crystal, space group, theory, result, measured
CdFeSn(PO₄)₃, "R3c, no. 161", r2SCAN+U, P-site Vzz -1.58 ×10²¹ V/m²; EFG asymmetry parameter η at the P site 0.97, -
VMo₂CoP₄, "P3̄m1, no. 164", DFT-r2SCAN, largest magnetic moment from the spin density integrated over an atomic sphere 0.87 μB, -
BaScPd₂, "P4/mmm, no. 123", DFT-r2SCAN, imaginary part of the interband dielectric function at 3 eV 7.2; imaginary part of the interband dielectric function at 5 eV 7.5, -
Cs₅NpO₅, "C2/m, no. 12", r2SCAN+U, largest magnetic moment from the spin density integrated over an atomic sphere 1.04 μB, -
Rb₄HCl₂F, "P2/m, no. 10", r2SCAN + SOC, r2SCAN band gap with spin-orbit coupling 4.39 eV, -
LaYS₃, "Pnma, no. 62", r2SCAN+rVV10 shifted to the HSE06 gap, direct-transition absorption onset at α = 1 × 10⁴ cm⁻¹ 3.58 eV; computed optical absorption onset relative to Eg 0.32 eV; direct-transition absorption onset at α = 10 × 10⁴ cm⁻¹ 3.88 eV; α at 589 nm (direct transitions only) 0.00 per μm; limiting efficiency of a 0.5-micrometre-thick solar cell based on the direct absorption spectrum 1.1 %, -
Ti₆TaRh₅, "Immm, no. 71", DFT-r2SCAN, "CIELAB lightness 83; CIELAB a* (+ red, − green) -1; CIELAB yellow-blue coordinate b* 12; CIELAB chroma C* 12", -
PdTi₄S₈, "C2/m, no. 12", DFT-r2SCAN, palladium 4d density of states at the Fermi energy per eV per palladium atom 0.37; titanium 3d density of states at the Fermi energy per eV per titanium atom 0.34; sulfur 3p density of states at the Fermi energy per eV per sulfur atom 0.085, -
Ra2LaMoO6, C2/m, r2SCAN+U, E_hull 0.0 meV atom⁻¹; theoretical density 7.86 g/cm³; E_form (SOC) -2.935 eV atom⁻¹, -
Tl₂RuBr₂F₄, "P1̄, no. 2", DFT-r2SCAN, E_form -1.61 eV atom⁻¹, -
C₁₂H₁₀CoKN₁₀, "C2/c, no. 15", r2SCAN+rVV10, number of 3p electrons per potassium atom in filled states 6.0; occupied K 3p band center relative to the valence band maximum -10.94 eV; number of 3d electrons per cobalt atom in filled states 7.6; occupied Co 3d band center relative to the valence band maximum -1.82 eV; number of 2p electrons per carbon atom in filled states 2.6; occupied C 2p band center relative to the valence band maximum -3.89 eV, -
AlN, "P4₂/mnm, no. 136", DFT-r2SCAN, E_hull 33 meV atom⁻¹; cohesive energy of the solid 5.79 eV atom⁻¹; theoretical density 3.14 g/cm³, "AlN (P63mc): cohesive energy 266.96 kcal/mol (enthalpy of atomisation at 298.15 K); AlN (phase not stated): density 3.26 g/cm³ (298 K, hexagonal)"
Tl₂InPuBr₈, "P2/m, no. 10", r2SCAN+rVV10 shifted to the HSE06 gap, direct-transition absorption onset at α = 1 × 10⁴ cm⁻¹ 3.76 eV; computed optical absorption onset relative to Eg 1.16 eV; direct-transition absorption onset at α = 10 × 10⁴ cm⁻¹ 4.51 eV; α at 589 nm (direct transitions only) 0.00 per μm; limiting efficiency of a 0.5-micrometre-thick solar cell based on the direct absorption spectrum 1.0 %, -
V₂Te₃, "C2/m, no. 12", r2SCAN+rVV10, magnetic moment 0.00 Bohr magnetons per atom, -
K₂CaCeO₄, "P2/m, no. 10", DFT-r2SCAN, DOS effective mass md* of the conduction band 21 m_e; conduction band effective density of states Nc at 300 K 2.4e+21 per cm³; gap to the next-higher conduction band 0.14 eV; effective mass of holes 2.8 m_e; valence band DOS mass 3.3 m_e; VB effective density of states at 300 K 1.5e+20 per cm³, -
ZrCrP, "Pnma, no. 62", DFT-r2SCAN, mean Zr Bader volume 14.2 Å^3; mean Cr Bader volume 12.4 Å^3; mean P Bader volume 19.6 Å^3, -
CdSn₂F₆·6H₂O, "P1̄, no. 2", r2SCAN+rVV10 shifted to the HSE06 gap, direct-transition absorption onset at α = 1 × 10⁴ cm⁻¹ 5.48 eV; computed optical absorption onset relative to Eg 0.18 eV; direct-transition absorption onset at α = 10 × 10⁴ cm⁻¹ 5.88 eV; α at 589 nm (direct transitions only) 0.00 per μm; limiting efficiency of a 0.5-micrometre-thick solar cell based on the direct absorption spectrum 0.0 %, -
Ba₂HBr₂F, "P4̄m2, no. 115", r2SCAN+rVV10, E_form -2.59 eV atom⁻¹, -
CuAu₆In₂, "P4₂/mnm, no. 136", DFT-r2SCAN, "CIELAB lightness 89; CIELAB a* (+ red, − green) 0.00; CIELAB yellow-blue coordinate b* 7; CIELAB chroma C* 7", -
EuIr2P2, P3221, DFT-r2SCAN, effective mass of conduction electrons within the a–b plane 1.6 m_e; conduction-band effective mass along c 0.63 m_e, -
AuInSe2, I-42m, r2SCAN + SOC, valence-band spin splitting 140 meV; energy separation of the spin-split conduction bands 0.00 meV; k-linear conduction-band spin-splitting coefficient 0.10 eV Å, -
Pt₁₅Zn₄Sb, "P4/mmm, no. 123", DFT-r2SCAN, real relative permittivity (n² − k²) at 633 nm -3.8; Im(ε) at 633 nm 31, -
C₄H₆NiO₆, "P2₁/c, no. 14", r2SCAN+U+rVV10, number of 2p electrons per oxygen atom in filled states 4.7; occupied O 2p band center relative to the valence band maximum -3.74 eV, -
Ca3Zn3Ga8, Immm, DFT-r2SCAN, "CIELAB lightness 84; CIELAB a* (+ red, − green) -1; CIELAB yellow-blue coordinate b* 0.00; CIELAB chroma C* 1", -